| compound | case | theory | remark | result |
|---|---|---|---|---|
| low-cristobalite SiO2(101) with 4.9 single silanol groups per square nanometre | reaction O-SiH(NMe2)2* → O-SiH2(NMe2)* + MeN=CH2 (β-hydride elimination; following O-H* + SiH(NMe2)3 → O-SiH(NMe2)2* + HNMe2; the grafted Si is bonded to one O of the surface), lateral cell area of 1.63 nm² | rev-vdW-DF2//r2SCAN+rVV10 | not checked against measurements; a lower path may exist | forward activation energy 2.94 eV; reverse activation energy from the adsorbed products 1.42 eV |
| slab of Si(111) whose top-layer atoms are each capped with one H | etch step (*Si)GeCl3 → *SiCl + GeCl2(g) (GeCl2 leaving), 1.15 nm² slab model | HSE06-D3(BJ)//r2SCAN+rVV10 | r2SCAN+rVV10 missed its lab check on barriers | reaction barrier height 1.27 eV; reverse activation energy relative to the adsorbed products 0.79 eV |
| amorphous Si3N4 with 4.3 NH2 and 4.3 NH per nm² | reaction N-H* + AlMe2(OiPr) → N-AlMe2* + iPrOH (AlMe2(OiPr) = isopropoxodimethylaluminium), 1.16 nm² cell | ωB97M-V//r2SCAN+rVV10 | r2SCAN+rVV10 missed its lab check on barriers; a lower path may exist; its edge-sharing tetrahedra may be unusually reactive; one patch of a glass that a learned potential made; the slab has a lower form | activation barrier relative to the adsorbed state 0.82 eV; transition-state energy referenced to the reactants at infinite separation -1.18 eV |
| otherwise H-terminated Ge(110) | reaction SiH3Cl(g) → SiH2Cl* + H* (dissociative adsorption) at two bonded surface atoms (bare Ge and bare Ge), lateral cell area of 1.36 nm² | HSE06-D3(BJ)//r2SCAN+rVV10 with a CCSD(T) cluster correction | r2SCAN+rVV10 missed its lab check on barriers | E_a from the adsorbed state 0.73 eV; apparent barrier referenced to separated reactants 0.34 eV; reverse activation energy 2.13 eV; overall energy barrier (largest rise from any state to a later one) 0.73 eV |